formula; case; method; remark; Hf 4f XPS shift relative to the mean line of pristine orthorhombic Hf0.5Zr0.5O2 [eV]
(100)-oriented orthorhombic Hf0.5Zr0.5O2 on amorphous SiO2; "Hf atom (bonded to 6 O at 2.03 to 2.58 Å and 1 N at 2.14 Å; bonded to the added N; 0.8 Å into the orthorhombic Hf0.5Zr0.5O2 from the interface) at an O vacancy with added N (charge +1; 0.6 Å into the orthorhombic Hf0.5Zr0.5O2 from the interface) in a stack"; r2SCAN ΔSCF on HSE06 geometries; "atoms' shifts narrowly missed their lab check; one small model of the interface; the alloy is an ordered stand-in; includes a wider rearrangement of the stack; the frozen core made Hf's shifts 21% too large in test molecules"; 0.23
(100)-oriented orthorhombic Hf0.5Zr0.5O2 on amorphous Al2O3; "Hf atom (bonded to 6 O at 2.01 to 2.22 Å; 2.2 Å from the defect's centre; 1.1 Å into the orthorhombic Hf0.5Zr0.5O2 from the interface) at an O vacancy (charge +2; at the interface) in a stack"; r2SCAN ΔSCF on HSE06 geometries; "atoms' shifts narrowly missed their lab check; one small model of the interface; the alloy is an ordered stand-in; the frozen core made Hf's shifts 21% too large in test molecules"; 1.04